Computed values

compound  space group  system  method  remark  work function [eV]
(010) TiPtSi surface  No. 62  3.8 Å film  PBEsol  -  4.54
AlCu  -  slab cut parallel to the (110) plane, about 8 Å thick, with Ni for the outermost Al  PBE  -  4.59
(001) AuCuIn surface  No. 63  6.8 Å film  PBE  -  4.50
Mo3MnAl2  P4mm  (110) surface, 4.4 Å film  PBEsol  doubtful  4.75
(100) FeCoNi surface  No. 44  5.0 Å film  PBE  -  4.28
HfZrN2  P-6m2  (11-20) surface, 4.7 Å film  PBE  -  3.67
(0001) BaPb3 surface  No. 166  22.6 Å film  PBE+D3(BJ)  -  3.19
(11-20) NiAs-type chromium monotelluride surface  -  6.2 Å film  PBE  -  4.26